First-principles data

tetragonal CuNb<sub>2</sub>Sb<sub>3</sub> (P-4m2, No. 115)
functional: LDA
average DOS within approximately ±0.2 eV of the Fermi level: 0.550 states/eV per atom

trigonal Hf<sub>2</sub>TiSe<sub>3</sub>Te<sub>3</sub> (P3m1, No. 156), at 1 GPa
functional: PBEsol+DMFT
theoretical energy band gap: 0.00 eV

tetragonal BaAg<sub>2</sub>S<sub>2</sub> (I4<sub>1</sub>/amd, No. 141)
functional: MS-PBEl
remark: doubtful: it includes the strain energy of another functional's geometry
heat of formation: -0.93 eV atom⁻¹

tetragonal iron diphosphide (FeP<sub>2</sub>) (I4/mcm, No. 140)
functional: LDA
atomic volume: 11.4 Å³/atom

rhombohedral In<sub>5</sub>B<sub>2</sub>NSb<sub>6</sub> (R3m, No. 160)
functional: r2SCAN
theoretical density: 5.727 g/cm³
mean nearest-neighbour distance: 2.456 Å
unit cell dimension a: 4.252 Å
c-axis length: 74.46 Å
d<sub>avg</sub> (N site to first-shell neighbours): 1.436 Å

tetragonal MgHg<sub>2</sub>ZnSe<sub>4</sub> (P-42m, No. 111)
functional: PET-OMat-S (machine-learned potential)
arithmetic mean of the Voigt and Reuss shear moduli: 17.24 GPa
Young's modulus (Voigt–Reuss–Hill average): 45.87 GPa
C<sub>11</sub>: 59.59 GPa
C<sub>12</sub>: 38.23 GPa
C<sub>13</sub>: 38.35 GPa
C<sub>33</sub>: 56.74 GPa

monoclinic LuAlCl<sub>6</sub> (C2, No. 5)
functional: TASK
remark: doubtful
directionally averaged hole effective mass (harmonic mean): 2.306 m_e

tetragonal KRbRuSe<sub>2</sub>Cl<sub>4</sub> (I-4m2, No. 119)
functional: r2SCAN+D3(BJ)
heat of formation: -1.09 eV atom⁻¹

orthorhombic HZO (HfZrO<sub>4</sub>) (Pmmn, No. 59), (2,2) superlattice
functional: AK13
mean electronic dielectric constant ε<sub>∞</sub>: 4.855
mean long-wavelength refractive index: 2.203

monoclinic Ca<sub>3</sub>MgPBiI<sub>2</sub> (Pm, No. 6)
functional: PBEsol
electron effective mass: 0.41 m_e

monoclinic InGaPSb (P2<sub>1</sub>/m, No. 11)
functional: TM
average DOS within approximately ±0.2 eV of the Fermi level: 0.326 states/eV per atom

SnSi2Ge3 (P3m1), -1.5% biaxial strain in the (0001) plane
functional: PBEsol
strain perpendicular to the (0001) plane: 0.778 %